When the transition structure for the gas-phase conversion of MoO2Br2 and C6H5OH into MoO2(OC6H5)Br and HBr (singlet path; second reactant: a molecular model of a phenolic hydroxyl; surface modeled: an oxidised carbon mask, or a resist) is calculated with ωB97X-D3(BJ), the length of the breaking Mo–Br bond is 2.91 Å, the Mayer bond order of the breaking Mo–Br bond is 0.44, the length of the breaking H–O bond is 1.33 Å, the Mayer bond order of the breaking H–O bond is 0.26, the length of the developing molybdenum–oxygen bond is 1.99 Å and the Mayer bond order of the forming Mo-O bond is 0.60. We ran ωB97X-D3(BJ) on the precursor complex in the gas-phase ligand metathesis of MoO2Br2 with Al(CH3)3 giving MoO2(CH3)Br and Al(CH3)2Br (calculated as a singlet) and found that its length of the Mo–Br bond that is cleaved in the reaction is 2.36 Å, its Mo–Br Mayer BO (bond cleaved in the reaction) is 1.11, its length of the Al–C bond that is cleaved in the reaction is 1.98 Å, its Al–C Mayer BO (bond cleaved in the reaction) is 1.00, its r(Mo–C) for the bond made in the reaction is 3.55 Å and its Mo-C Mayer bond order (bond formed by the reaction) is 0.05. We ran ωB97X-D3(BJ) on the transition state of the gas-phase ligand exchange MoO2Br2 + SiH3N(CH3)2 → MoO2(N(CH3)2)Br + SiH3Br (singlet-state reaction) and found that its length of the breaking Mo–Br bond is 2.88 Å, its Mayer bond order of the breaking Mo–Br bond is 0.40, its length of the breaking Si–N bond is 2.32 Å, its Mayer bond order of the breaking Si–N bond is 0.29, its length of the developing molybdenum–nitrogen bond is 2.02 Å and its Mayer bond order of the forming Mo-N bond is 0.75. We ran ωB97X-D3(BJ) on the gas-phase reaction MoO2Br2 + Si(OCH3)(OSiH3)3 → MoO2(OSi(OSiH3)3)Br + CH3Br (second reactant: a molecular model of a methoxy group; surface modeled: silica) and found that its bond length r(Mo–Br) (reactant 1, reacting bond) is 2.38 Å, its MBO of the reacting Mo–Br bond in reactant 1 is 1.03, its Hirshfeld charge of Mo in the first reactant is 0.83 e, its separation between the C and O atoms of the second reactant's reacting bond is 1.42 Å, its Mayer bond order in reactant 2 of the C–O bond involved in the reaction is 0.87 and its q_Hirshfeld(C) in reactant 2 is -0.02 e. When the MoO2Br2 + HCOOH → MoO2(HCOO)Br + HBr protolysis transition state in the gas phase (singlet-state reaction) is calculated with ωB97X-D3(BJ), the length of the breaking Mo–Br bond is 2.97 Å, the Mayer bond order of the breaking Mo–Br bond is 0.38, the length of the breaking H–O bond is 1.57 Å, the Mayer bond order of the breaking H–O bond is 0.15, the length of the developing molybdenum–oxygen bond is 1.97 Å and the Mayer bond order of the forming Mo-O bond is 0.59. When the product complex of the gas-phase ligand exchange MoO2Br2 + Si2H6 → MoH(O)2Br + SiH3SiH2Br (singlet) is calculated with ωB97X-D3(BJ), the length of the Mo–Br bond that is cleaved in the reaction is 3.02 Å, the Mo–Br Mayer BO (bond cleaved in the reaction) is 0.28, the length of the Si–H bond that is cleaved in the reaction is 4.02 Å, the Si–H Mayer BO (bond cleaved in the reaction) is 0.00, the r(Mo–H) for the bond made in the reaction is 1.70 Å and the Mo-H Mayer bond order (bond formed by the reaction) is 0.94. When the gas-phase reaction MoO2Br2 + Si(O)(OSiH3)2 → MoO2(OSiBr(OSiH3)2)Br (second reactant: a molecular model of a silanone, which is an Si=O; surface modeled: silica) is calculated with ωB97X-D3(BJ), the interatomic distance of the former Mo–Br bond in the product is 3.61 Å, the MBO(Mo···Br) for the cleaved bond in the product is 0.08, the new Mo–O bond length in the product is 1.86 Å, the Mayer bond order (MBO) of the newly formed Mo–O bond in the product is 0.84, the new Si–Br bond length in the product is 2.21 Å and the Mayer bond order (MBO) of the newly formed Si–Br bond in the product is 1.10. When the MoBr4 + SiH2Cl2 → MoBr3Cl + SiH2BrCl ligand-exchange transition state in the gas phase (on the triplet potential energy surface) is calculated with ωB97X-D3(BJ), the length of the breaking Mo–Br bond is 2.46 Å, the Mayer bond order of the breaking Mo–Br bond is 0.80, the length of the breaking Si–Cl bond is 2.31 Å, the Mayer bond order of the breaking Si–Cl bond is 0.68, the length of the developing molybdenum–chlorine bond is 2.50 Å and the Mayer bond order of the forming Mo-Cl bond is 0.57. We ran ωB97X-D3(BJ) on the gas-phase insertion MoO2Br2 + SiH2 → MoO2(SiH2Br)Br and found that its bond length r(Mo–Br) (reactant 1, reacting bond) is 2.38 Å, its MBO of the reacting Mo–Br bond in reactant 1 is 1.03 and its Hirshfeld charge of Mo in the first reactant is 0.83 e. When gaseous MoBr(CO)⁺ (quintet, cation of: bromo(carbonyl)molybdenum) is calculated with ωB97X-D3(BJ), the Mo–Br interatomic distance is 2.348 Å, the Mo–C interatomic distance is 2.134 Å and the ∠Br–Mo–C is 95 °. When the reactant complex of the gas-phase reaction MoO2Br2 + B(OH)(OSiH3)2 → MoO2(OB(OSiH3)2)Br + HBr (singlet; second reactant: a molecular model of boron's hydroxyl; surface modeled: silica) is calculated with ωB97X-D3(BJ), the length of the Mo–Br bond that is cleaved in the reaction is 2.43 Å, the Mo–Br Mayer BO (bond cleaved in the reaction) is 0.96, the length of the H–O bond that is cleaved in the reaction is 0.97 Å, the H–O Mayer BO (bond cleaved in the reaction) is 0.87, the r(Mo–O) for the bond made in the reaction is 2.47 Å and the Mo-O Mayer bond order (bond formed by the reaction) is 0.17. We ran ωB97X-D3(BJ) on the ligand-exchange pathway from MoBr4 + BH3 to MoHBr3 + BH2Br in the gas phase and found that its bond length r(Mo–Br) (reactant 1, reacting bond) is 2.36 Å, its MBO of the reacting Mo–Br bond in reactant 1 is 1.17, its Hirshfeld charge of Mo in the first reactant is 0.49 e, its separation between the B and H atoms of the second reactant's reacting bond is 1.20 Å, its Mayer bond order in reactant 2 of the B–H bond involved in the reaction is 0.98 and its q_Hirshfeld(B) in reactant 2 is 0.18 e. We ran ωB97X-D3(BJ) on gaseous MoBr2(CO)4⁺ (doublet, cation of: dibromotetracarbonylmolybdenum) and found that its r(Mo-Br) (center to ligand) is 2.393 Å, its r(Mo-C) (center to ligand) is 2.152 Å, its angle Br-Mo-Br is 180 °, its ∠Br–Mo–C is 90 °, its smallest angle subtended at molybdenum by two bonded carbon atoms is 86 ° and its maximum C-Mo-C angle is 180 °. We ran ωB97X-D3(BJ) on the homogeneous gas-phase silylation step MoO2Br2 + SiHCl3 → MoO2(SiCl3)Br + HBr and found that its bond length r(Mo–Br) (reactant 1, reacting bond) is 2.38 Å, its MBO of the reacting Mo–Br bond in reactant 1 is 1.03, its Hirshfeld charge of Mo in the first reactant is 0.83 e, its separation between the H and Si atoms of the second reactant's reacting bond is 1.47 Å and its Mayer bond order in reactant 2 of the H–Si bond involved in the reaction is 0.94. When the transition state of the gas-phase reaction MoO2Br2 + SiF(OSiH3)3 → MoO2BrF + SiBr(OSiH3)3 (singlet path; second reactant: a molecular model of a fluoride; surface modeled: silica) is calculated with ωB97X-D3(BJ), the length of the breaking Mo–Br bond is 2.58 Å, the Mayer bond order of the breaking Mo–Br bond is 0.69, the length of the breaking Si–F bond is 1.89 Å, the Mayer bond order of the breaking Si–F bond is 0.49, the length of the developing molybdenum–fluorine bond is 2.14 Å and the Mayer bond order of the forming Mo-F bond is 0.27. We ran ωB97X-D3(BJ) on the reactant complex of the gas-phase protolysis MoO2Br2 + HN(CH3)2 → MoO2(N(CH3)2)Br + HBr (calculated as a singlet) and found that its length of the Mo–Br bond that is cleaved in the reaction is 2.50 Å, its Mo–Br Mayer BO (bond cleaved in the reaction) is 0.90, its length of the H–N bond that is cleaved in the reaction is 1.02 Å, its H–N Mayer BO (bond cleaved in the reaction) is 0.94, its r(Mo–N) for the bond made in the reaction is 2.29 Å and its Mo-N Mayer bond order (bond formed by the reaction) is 0.45. When the homogeneous gas-phase silylation step MoO2Br2 + Si2H6 → MoO2(SiH3)Br + SiH3Br is calculated with ωB97X-D3(BJ), the bond length r(Mo–Br) (reactant 1, reacting bond) is 2.38 Å, the MBO of the reacting Mo–Br bond in reactant 1 is 1.03, the Hirshfeld charge of Mo in the first reactant is 0.83 e, the length of the reacting Si–Si bond in the second reactant is 2.33 Å, the MBO of the reacting Si–Si bond in reactant 2 is 0.95 and the Hirshfeld charge q(Si) at the reaction centre of the second reactant is 0.2 e. When the gas-phase protolysis MoO2Br2 + CH3CH(CH3)OH → MoO2(CH3CH(CH3)O)Br + HBr is calculated with ωB97X-D3(BJ), the bond length r(Mo–Br) (reactant 1, reacting bond) is 2.38 Å, the MBO of the reacting Mo–Br bond in reactant 1 is 1.03, the Hirshfeld charge of Mo in the first reactant is 0.83 e, the separation between the H and O atoms of the second reactant's reacting bond is 0.96 Å and the Mayer bond order in reactant 2 of the H–O bond involved in the reaction is 0.98. We ran PBE0-D3(BJ) on gaseous MoBr and found that its d_Mo-Br (central atom-ligand bond) is 2.434 Å, its IAO atomic charge at the Mo center is 0.45 e and its Q_Bader of the central Mo is 0.58 e. We ran ωB97X-D3(BJ) on the transition state of the gas-phase reaction MoO2Br2 + Si(OOH)(OSiH3)3 → MoO2(OOSi(OSiH3)3)Br + HBr (singlet path; second reactant: a molecular model of a hydroperoxide; surface modeled: silica) (remark: another of the model's groups binds in the highest saddle, which may lie too low) and found that its length of the breaking Mo–Br bond is 2.89 Å, its Mayer bond order of the breaking Mo–Br bond is 0.49, its length of the breaking H–O bond is 1.30 Å, its Mayer bond order of the breaking H–O bond is 0.34, its length of the developing molybdenum–oxygen bond is 2.08 Å and its Mayer bond order of the forming Mo-O bond is 0.50. When the transition state of the gas-phase protolysis MoO2Br2 + (CH3)2NNH2 → MoO2(CH3N(CH3)NH)Br + HBr (singlet-state reaction) is calculated with ωB97X-D3(BJ), the length of the breaking Mo–Br bond is 3.73 Å, the Mayer bond order of the breaking Mo–Br bond is 0.11, the length of the breaking H–N bond is 1.15 Å, the Mayer bond order of the breaking H–N bond is 0.58, the length of the developing molybdenum–nitrogen bond is 2.11 Å and the Mayer bond order of the forming Mo-N bond is 1.01. When the gas-phase reaction MoO2Br2 + cyclo[OSiH2OSiH2OSiH2OSiH2] → MoO2(OSiH2OSiH2OSiH2OSiH2Br)Br (second reactant: a molecular model of a siloxane ring of four Si; surface modeled: silica) is calculated with ωB97X-D3(BJ), the interatomic distance of the former Mo–Br bond in the product is 5.17 Å and the MBO(Mo···Br) for the cleaved bond in the product is 0.00. We ran ωB97X-D3(BJ) on gaseous MoBr(CO)⁻ (quintet, anion of: bromo(carbonyl)molybdenum) and found that its Mo–Br interatomic distance is 2.586 Å, its Mo–C interatomic distance is 1.954 Å and its ∠Br–Mo–C is 180 °. When the transition state of the gas-phase ligand exchange MoO2Br2 + SiH2I2 → MoO2BrI + SiH2BrI (singlet path) is calculated with ωB97X-D3(BJ), the length of the breaking Mo–Br bond is 2.67 Å, the Mayer bond order of the breaking Mo–Br bond is 0.58, the length of the breaking Si–I bond is 2.71 Å, the Mayer bond order of the breaking Si–I bond is 0.63, the length of the developing molybdenum–iodine bond is 2.74 Å and the Mayer bond order of the forming Mo-I bond is 0.78. When a ligand-exchange intermediate for MoO2Br2(g) + BCl3(g) → MoO2BrCl(g) + BBrCl2(g) (on the singlet surface, new bonds made with the old ones still present) is calculated with ωB97X-D3(BJ), the length of the Mo–Br bond that is cleaved in the reaction is 2.57 Å, the Mo–Br Mayer BO (bond cleaved in the reaction) is 0.69, the length of the B–Cl bond that is cleaved in the reaction is 1.91 Å, the B–Cl Mayer BO (bond cleaved in the reaction) is 0.85, the r(Mo–Cl) for the bond made in the reaction is 2.57 Å and the Mo-Cl Mayer bond order (bond formed by the reaction) is 0.53. When gaseous MoBr2 is calculated with PBE0-D3(BJ), the d_Mo-Br (central atom-ligand bond) is 2.406 Å, the IAO atomic charge at the Mo center is 0.76 e and the Q_Bader of the central Mo is 1.05 e. When gaseous MoBr3 (name: molybdenum tribromide) is calculated with ωB97X-D3(BJ), the r(Mo-Br) (center to ligand) is 2.373 Å and the angle Br-Mo-Br is 120 °. We ran ωB97X-D3(BJ) on gaseous MoBr⁻ (septet, anion of: molybdenum monobromide) and found that its Mo–Br interatomic distance is 2.634 Å. We ran ωB97X-D3(BJ) on the MoO2Br2 + HI → MoO2BrI + HBr protolysis transition state in the gas phase (singlet-state reaction) and found that its length of the breaking Mo–Br bond is 2.63 Å, its Mayer bond order of the breaking Mo–Br bond is 0.67, its length of the breaking H–I bond is 1.79 Å, its Mayer bond order of the breaking H–I bond is 0.59, its length of the developing molybdenum–iodine bond is 2.84 Å and its Mayer bond order of the forming Mo-I bond is 0.66. When the transition state of the gas-phase reaction MoO2Br2 + Si(OSiH3)3 → MoO2Br + SiBr(OSiH3)3 (doublet path; second reactant: a molecular model of an E′ centre, which is a threefold Si with an unpaired electron; surface modeled: silica) is calculated with ωB97X-D3(BJ), the length of the breaking Mo–Br bond is 2.40 Å, the Mayer bond order of the breaking Mo–Br bond is 0.97, the length of the developing silicon–bromine bond is 2.97 Å and the Mayer bond order of the forming Si-Br bond is 0.20.